DFT results

Task: estimate the r²SCAN result for AlInZn (P2_1/m, monoclinic).
Answer: minimum zinc–aluminum bond distance d_min 2.52 Å and minimum zinc–indium bond distance d_min 2.91 Å

Q: What does r²SCAN give for RhLaO3 (Cmcm, orthorhombic)?
A: The minimum rhodium–oxygen bond distance d_min is 2.05 Å and the minimum lanthanum–oxygen bond distance d_min is 2.39 Å.